compound	space group	theory	elastic tensor component C$_{44}$ [GPa]	Voigt-Reuss-Hill Poisson ratio ν$_{VRH}$	v$_L$ (polycrystal) [km/s]	speed of sound (shear waves, polycrystal) [km/s]	Debye temperature (elastic) [K]
tetragonal SrRu$_2$P$_2$	I4/mmm	PET-OMAD-S (machine-learned potential)	40.61	0.234	4.972	2.928	370.7
BaGaSiH	P3m1	PET-OMAD-S (machine-learned potential)	41.09	0.206	4.454	2.709	328.2